DFT results

Al3Cu2Ni2 (space group #107), ε_biax = -2.4% in the (001) plane | r2SCAN meta-GGA | lattice parameter along the a axis 2.850 angstrom | length of lattice vector c 20.55 angstrom | density ρ 6.477 g cm⁻³ | nearest-neighbor distance averaged over all atoms 2.467 angstrom | minimum first-shell coordination distance d_min of Al 2.401 angstrom | longest Al bond length in the first coordination shell 3.160 angstrom
Hg2MgTe6Zn3 (space group #5), ε_biax = -1.6% in the (001) plane | HSE06 hybrid DFT | theoretical smallest valence-to-conduction band gap at the same k-point 1.520 eV | E_strained − E_unstrained 2.470 meV/atom | mean in-plane stress σ∥ (positive = tensile) -0.888 GPa
AgHS (space group Aem2) | rev-vdW-DF2 | theoretical band-gap energy 1.83 eV
LaMn2NSn2 (space group #65), at the lattice parameters of LaMn2Ge2N | DFT (PBEsol) | magnetization M 0.00 Bohr magnetons per atom
MoOs3 (space group #59), ε_biax = +0.75% in the (100) plane | r2SCAN meta-GGA | D(E) averaged from about 0.2 eV below to about 0.2 eV above EF 0.749 states/eV per atom | E_strained − E_unstrained 3.698 meV/atom | mean in-plane stress σ∥ (positive = tensile) 5.379 GPa
CrLi2O4Pb (space group #121) | AM05+U | conduction-band effective mass 1.43 m_e
AsBa2Cs2P (space group #99) | AM05 | average volume per atom 43.2 Å³ per atom
ZrMoSi2C4 (space group P3m1) | mBEEF | D(E) averaged from about 0.2 eV below to about 0.2 eV above EF 0.230 states/eV per atom
SSe6TeTi4 (space group #1) | rVV10 | D(E) averaged from about 0.4 eV below to about 0.4 eV above EF 0.388 states/eV per atom
GaIn2Se2Te (space group #8), -1% [100] uniaxial strain | HSE06+D3 | theoretical band-gap energy 1.31 eV
CNRb (space group #59), at the lattice parameters of KCN | DD-r²SCANH | theoretical smallest valence-to-conduction band gap at the same k-point 9.727 eV
MoSSe3Ta (space group #156) | rev-vdW-DF2 | E_form -0.71 eV/atom